zinc-blende InP (space group F-43m), Se on P's site next to a vacancy of P, charge +1, spin 1/2, about C1 symmetry / r²SCAN on HSE06 geometries (remark: this charge is never the stable one) / summed spin population Σρ(In) 0.63 electrons / summed spin population Σρ(P) 0.35 electrons / summed spin population Σρ(Se) 0.02 electrons
paired Nb_W and P_Se substitutionals at adjacent sites in free-standing monolayer 2H-WSe2 / HSE06 (remark: such sites, shapes and spins missed their lab check) / Nb Bader charge, charge state -1 1.48 e / minimum P–W distance for defect charge -1 2.38 Å / P Bader charge, charge state -1 -0.65 e / total spin moment, charge state -2 0.0 μB / minimum Nb–P distance for defect charge -2 2.48 Å / Nb Bader charge, charge state -2 1.46 e
a-Ga2O3, Ga atom (neighbours O at 1.79, 1.83, 1.86 and 2.02 Å; nearest metal Ga at 2.82 Å; 2.17 Å from the defect) at an O vacancy (charge +1; the missing O was bonded to 3 Ga; nearest metals Ga at 1.9 Å, Ga at 2.2 Å, Ga at 3.1 Å, Ga at 3.1 Å and Ga at 3.2 Å) / r2SCAN (remark: a learned potential made the glass; this form is never the stable one in HSE06) / l = 0 component of the spin population in the atom's PAW augmentation sphere 0.005 electrons / p contribution to the atom's net spin in its projector augmented-wave (PAW) sphere 0.007 electrons / d-orbital spin population in the atom's PAW sphere 0.002 electrons
wurtzite ZnO (space group P63mc), N on O's site next to Na on Zn's site, charge +2, spin 1, about C1 symmetry, nucleus: Zn with 3 O at 1.93 Å and 1 N at 2.08 Å, 2.08 Å from the atom with the most spin / PBEsol on HSE06 geometries / eQV_zz/h (⁶⁷Zn) 30.1 MHz / local spin population from Voronoi analysis 0.066 electrons
adsorbate-free β-Si3N4(10-10), Cl atom (bonded to Si of the surface; one of 2 alike) of reacted SiCl4 (split into Cl2Si (on N) and 2 × Cl (on Si)), areal coverage of 0.76 per square nanometer / HSE06 ΔSCF on r²SCAN+rVV10 geometries (remark: not checked against measurements; other products may be lower) / chemical shift ΔE_b of the chlorine 2p3/2 binding energy relative to chlorine bonded to silicon in SiCl4 vapour -1.46 eV
CH3OH adsorbed on Al/Cu-terminated θ-CuAl2(101) / detailed balance with unit sticking on rev-vdW-DF2 (remark: this method missed its lab check on binding energies) / log₁₀ of the desorption rate coefficient in s⁻¹ at 200 °C 8.8 / log₁₀ of the desorption rate coefficient in s⁻¹ at 300 °C 10.0 / log₁₀ of the desorption rate coefficient in s⁻¹ at 400 °C 10.9
hydroxylated bixbyite In2O3(111), with 3.4 bridging OH per nm², C atom (in C5HF6O2; bonded to O and 2 C; one of 2 alike) of reacted hexafluoroacetylacetone (enol) (split into C5HF6O2 (on In) and H (on O)), coverage 0.56 per nm² / r²SCAN ΔSCF on r²SCAN+rVV10 geometries (remark: not checked against measurements; other products may be lower; less sure, as electrons probably drifted into a level that the hole pulls down) / core-level C 1s binding-energy shift (relative to C bonded to O and 2 C in gaseous Hhfac, a mean over 2 such atoms) -2.61 eV / final-state (screening) part of the C 1s shift (relative to C bonded to O and 2 C in gaseous Hhfac, a mean over 2 such atoms) -1.76 eV
diamond-cubic Ge (space group Fd-3m), B on Ge's site next to Si on Ge's site, at the measured lattice, charge -1, C3v symmetry, local vibrational mode: the 4th highest of 4 / r2SCAN / isotopic shift Δν in the harmonic approximation (³⁰Si relative to ²⁸Si at the Si atom of the defect) -6.1 cm⁻¹ / Δω_harm (¹¹B→¹⁰B at defect B) 1.4 cm⁻¹